Calculated properties

| Crystal | Space group | System | Functional | Quadrupole splitting (Au) [mm/s] | Field gradient Vzz (Au) [×10²¹ V/m²] | Field gradient's asymmetry (Au) |
|---|---|---|---|---|---|---|
| Ba₃Pd₇Au₂ | R3̄m, no. 166 | 197Au Mössbauer resonance | DFT (r2SCAN) | -3.01 | -28.4 | 0.00 |